[optB86b-vdW] NiSe2 (#194) (remark: doubtful: it includes the strain energy of another functional's geometry): total energy with respect to the pyrite-type structure = 140.1 meV per atom